amorphous Hf₂Si₂O₅N₂ network, reaction Si-O + H2 → Si-H + H-O of one molecule with one Si-O bond, at one 1.63 Å bond picked as typical, with the attacked Si bonded to 1 O and 3 N, and the leaving O to 2 Si at an angle of 132° to the bond | r2SCAN on r2SCAN+rVV10 geometries (remark: not checked against measurements; a learned potential made the glass; the search is unsure in glasses with a metal) | energy of the molecule beside the bond before it reacts (relative to the free gas and the empty glass) -0.11 eV
cubic Y₂O₃ (Ia3̄, no. 206), Al-Ca pair (Al_Y–Ca_Y), charge 0, spin 1/2, on the Y site with 6 O at a mean 2.28 Å and the Y site with 6 O at a mean 2.28 Å, about C1 symmetry, nucleus: O with 4 Y at 2.23 to 2.35 Å, 2.81 Å from the atom with the most spin | HSE (remark: a lower, rearranged state exists) | net p spin on the atom (in its PAW sphere) 0.041 electrons
Pd_3 on OH-covered monoclinic HfO₂(1̄11) (terminal OH: 2.3 nm⁻², bridging OH: 2.3 nm⁻²), lowest form found, unreacted with the surface | r2SCAN+rVV10 (remark: this method missed its lab check) | binding energy per atom against isolated adatoms (positive if bound) -0.15 eV | energy to detach one atom as an isolated adatom -0.10 eV | binding energy per atom against free atoms (positive if bound) 2.58 eV
Ge, H interstitial (Hᵢ), at the measured lattice, charge 0, spin 1/2, about D3d symmetry, nucleus: Ge with 4 Ge at 2.43 to 2.45 Å, 5.92 Å from the atom with the most spin, mean of 6 alike | PBEsol on HSE06 geometries (remark: this charge is never the stable one; probably depends on the cell's size; the isotropic part lacks core polarization) | isotropic ⁷³Ge hyperfine coupling a -13.5 MHz | axial ⁷³Ge hyperfine coupling b (A∥ = a + 2b) -0.13 MHz
Ni(tmeda)Cl2 adsorbed on Ni/Si-terminated NiSi(111) precovered with 5.2 CH3 per nm², 1.54 nm² cell, tmeda: tetramethylethylenediamine | rev-vdW-DF2 | longest Ni-N bond length within the adsorbate 2.02 Å | longest C-N bond length within the adsorbate 1.49 Å | C-C bond length within the adsorbate 1.51 Å | longest Ni-Cl bond length within the adsorbate 2.18 Å
4H-SiC(0001), with one OH on each top Si atom, ordered monolayer of the silanetriol C6H3F5O3Si (O-H* + R-Si(OH)3 → O-Si(OH)2R* + H2O, R = pentafluorophenyl) | BEEF-vdW on rev-vdW-DF2 geometries (remark: not checked against measurements; on the hexagonally stacked one of this polytype's two terraces; the silanes aren't cross-linked; a small difference, which magnifies errors) | reaction energy per added molecule (on going from 3.05 to 3.49 per nm², negative if favourable) 3.8 eV | reaction energy per added molecule (on going from 3.49 to 4.07 per nm², negative if favourable) 3.0 eV
amorphous In-Zn-O with In:Zn = 1:5, In atom (neighbours O at 2.06, 2.14, 2.14 and 2.27 Å; H at 1.81 Å; nearest metal Zn at 3.00 Å; 1.81 Å from the defect) at an O vacancy holding one H (charge 0; as H on metal; the missing O was bonded to 3 In; nearest metals In at 2.1 Å, In at 2.2 Å, In at 2.8 Å, In at 3.5 Å and Zn at 3.6 Å) | HSE06 on r2SCAN geometries (remark: a learned potential made the glass; it may ionize in a larger cell; this form is never the stable one in HSE06) | net s spin on the atom (in its PAW sphere) -0.001 electrons | net p spin on the atom (in its PAW sphere) 0.004 electrons | net d spin on the atom (in its PAW sphere) 0.002 electrons
splitting of adsorbed Al(CH₃CH(CH₂)CH₃)F₂ into surface-bound Al(CH₃CH(CH₂)CH₃)F and one fluorine adatom on the Al/Ru-terminated (110) face of RuAl | rev-vdW-DF2 | Al-F distance in the transition state (breaking bond) 2.79 Å | magnitude of the transition state's imaginary frequency (rigid slab) 87 cm-1 | net Bader charge on the adsorbate in the transition state -0.16 e | zero-point correction to the forward barrier -0.02 eV
bare Ru(0001), one impact of a neutral 15 eV Ar atom, incident along the normal, on a line that passes 0.77 Å from Ru at the top and 1.30 Å from Ru 2.0 Å below the top, slab at 0 K, depths below the host's highest atom, negative above it | r2SCAN molecular dynamics (remark: one trajectory, not a mean) | kinetic energy of the projectile (at 64.8 fs) 6.31 eV | kinetic energy of the projectile (at 76.3 fs) 6.87 eV | kinetic energy of the projectile (at 87.5 fs) 7.04 eV | kinetic energy of the projectile (at 109.7 fs) 7.10 eV | kinetic energy of the projectile (at 120.8 fs) 7.09 eV
GaP (gallium phosphide), Cu replacing Ga (Cu_Ga), net spin 1 μB at charge -1 and 0 μB at charge -2 | DD-r2SCAN + one-dimensional multiphonon theory with HSE06 coupling (remark: from an extrapolated curve; other routes probably dominate; such values missed their lab check badly, and real capture can be far faster) | direct multiphonon capture cross-section at 300 K (hole capture at charge -2) 5.9e-24 cm²
GaAs (gallium arsenide) (F4̄3m, no. 216), interstitial Cu atom at the Ga-type core of a perfect 60-degree dislocation, Burgers vector 1/2⟨110⟩, line along ⟨110⟩, glide plane (111), core structure: glide set, with a 5/7 ring and a single period, one defect per 16.0 Å of line | HSE06 on r2SCAN geometries (remark: not checked against measurements) | most stable charge state (at the core, Fermi level at mid-gap) -1 e | most stable charge state (in the bulk, Fermi level at mid-gap) 1 e
InP (F-43m), interstitial H at the P core of the perfect 60° dislocation, Burgers vector 1/2⟨110⟩, line along ⟨110⟩, glide plane (111), core structure: glide set, with a 5/7 ring and a single period, one defect per 16.7 Å of line | r²SCAN | distance from H to its nearest atom (at the core, charge +1) 1.42 Å | Löwdin charge of H (at the core, charge +1) 0.03 e | distance of its best site from the core's centre (charge +1) 0.9 Å | excess Voronoi volume of its best site in the clean core (charge +1) -4.3 %